First-principles data

Formula, Symmetry, System, Functional, Remark, Defect formation enthalpy ΔHf [eV]
Ni2CuAl3, P21/m, "neutral Cu vacancy, 24-atom cell, from the pure elements", WC, doubtful: it includes the strain energy of another functional's geometry, 0.3
AuAsO₃, "C2/m, monoclinic", "neutral F interstitial, 30-atom cell, from the pure elements", PBEsol, -, -0.3
Pd5Al2, P-1, "neutral Al vacancy, 28-atom cell, Al-rich", PBEsol, -, 3.2
Sc2IrPtIn4, Amm2, "neutral Ir-on-In antisite (12-fold site), 24-atom cell, from the pure elements", PBEsol, -, 0.6